Computed values

[HSE] rutile zinc difluoride, F vacancy defect: (+/-) level relative to the valence band maximum = 4.94 eV, (+/-) level's depth below the conduction band minimum = 1.21 eV
[HSE] AuGaTe3 in P-1: theoretical energy band gap of an isolated layer = 1.34 eV
[r²SCAN] barium magnesium disilicate (Ba2MgSi2O7) in #113, Mg_Si + Si_Mg antisite pair, charge: 0: formation energy of a close antisite pair = 2.95 eV
[r²SCAN] BaAlGeF in #129, (001) surface, a half-occupied layer of Ba termination above 2 F and, on the other side, a half-occupied layer of Ba termination above Ge: averaged surface energy E_surf = 0.83 J m-2, isotropic part of the mean tensile surface stress = 0.1 N/m